Calculated properties

DFT (r2SCAN) gives NbNi2Al3 in P4/mmm a modulus of rigidity (G) of 87.7 GPa, an elastic modulus of 224 GPa, a Poisson's ratio σ of 0.28, a theoretical density of 6.05 g/cc, a B of 168 GPa and an A^U of 0.78.

r2SCAN+rVV10 gives Ag5NpCl12 in P-1, no. 2 a neptunium site moment of 2.87 μ_B.

DFT (r2SCAN) gives BaSrAg2Te2F2 in P4mm an enthalpy of formation of -2.17 eV/atom.

r2SCAN+rVV10 gives K3SbS3 in P213 an electron density-of-states effective mass of 4.6 m_e, an effective density of states at the conduction band edge at 300 K of 2.5e+20 cm^-3, a ΔE to next CB of 0.00 eV, an effective mass (holes) of 11 m_e, a hole DOS effective mass of 17 m_e and a N_v at 300 K of 1.8e+21 cm^-3.